Simulation summary

Meep, on r2SCAN+rVV10 with the gap of HSE06 run on Cs2ZnSnTe4 (I-42m) finished: polarization extinction ratio (PER) of the wire grid at 365 nm = 7.5 dB, TM transmittance of the wire-grid polarizer at 365 nm = 82 %